DFT results

Crystal, System, Functional, Remark, Result
monoclinic hafnium(IV) oxide, "N at the O position (N_O), charge +4, at a 3-fold site of O, C1 symmetry, local vibrational mode: the 2nd highest of 2, an asymmetric O-N-O stretch", r2SCAN meta-GGA, "its lab check passed, but had no case like this", harmonic wavenumber shift Δν for ¹⁵N-for-¹⁴N substitution at the defect's nitrogen atom -18.5 cm-1
gaseous W(CO)3(N2)⁻, "doublet, anion of: tricarbonyl(dinitrogen)tungsten", ωB97X-D3(BJ), -, highest Hirshfeld spin population among the CO ligands 0.06; Hirshfeld spin population on the dinitrogen ligand 0.65